Simulation summary

We ran r2SCAN on Sr<sub>3</sub>Pd<sub>4</sub>Ge<sub>2</sub> (C2/m, No. 12) and found that its ρλ along the worst axis is 65.5 ×10⁻¹⁶ Ω m². When Mn<sub>2</sub>CrVTe<sub>6</sub> (R3, No. 146) is calculated with r2SCAN+rVV10, the ρλ along the worst axis is 97.4 ×10⁻¹⁶ Ω m² and the current spin polarization is 39 %. We ran r2SCAN on Mg<sub>2</sub>Ir<sub>2</sub>Si (Immm, No. 71) and found that its ρλ along the worst axis is 16.9 ×10⁻¹⁶ Ω m². When Sr<sub>3</sub>Pt<sub>3</sub>Al<sub>2</sub> (Pnma, No. 62) is calculated with r2SCAN, the ρλ along the worst axis is 65.6 ×10⁻¹⁶ Ω m². When Sc<sub>2</sub>CuAu<sub>3</sub> (P4mm, No. 99) is calculated with r2SCAN, the ρλ along the worst axis is 26.5 ×10⁻¹⁶ Ω m². We ran r2SCAN on Ti5MoGa2 (P-4m2) and found that its ρλ along the worst axis is 14.3 ×10⁻¹⁶ Ω m² and its current spin polarization is 22 %. When YNbRu<sub>2</sub> (P4/mmm, No. 123) is calculated with r2SCAN, the ρλ along the worst axis is 23.7 ×10⁻¹⁶ Ω m². We ran r2SCAN+rVV10 on Pb2Bi2Te5 (P-3m1) and found that its ρλ along the worst axis is 760 ×10⁻¹⁶ Ω m². When ScMg<sub>2</sub>Pd<sub>9</sub> (P4/mmm, No. 123) is calculated with r2SCAN, the ρλ along the worst axis is 10.4 ×10⁻¹⁶ Ω m². When Pb4HgSe5 (I4/mmm) is calculated with r2SCAN+rVV10, the ρλ along the worst axis is 444 ×10⁻¹⁶ Ω m². When BaSc<sub>4</sub>In<sub>5</sub> (P4/mmm, No. 123) is calculated with r2SCAN, the ρλ along the worst axis is 89.8 ×10⁻¹⁶ Ω m². When CaYMg<sub>2</sub> (P4/mmm, No. 123) is calculated with r2SCAN, the ρλ along the worst axis is 27.6 ×10⁻¹⁶ Ω m². When SrNi<sub>4</sub>Zn<sub>8</sub> (I4/mmm, No. 139) is calculated with r2SCAN, the ρλ along the worst axis is 18.8 ×10⁻¹⁶ Ω m². When Hf<sub>2</sub>MnAg (P4/mmm, No. 123) is calculated with r2SCAN, the ρλ along the worst axis is 15.0 ×10⁻¹⁶ Ω m². We ran r2SCAN on AgZn<sub>2</sub> (Cmcm, No. 63) and found that its ρλ along the worst axis is 10.9 ×10⁻¹⁶ Ω m². When La<sub>6</sub>CoAg<sub>2</sub> (P2<sub>1</sub>/c, No. 14) is calculated with r2SCAN, the ρλ along the worst axis is 37.1 ×10⁻¹⁶ Ω m².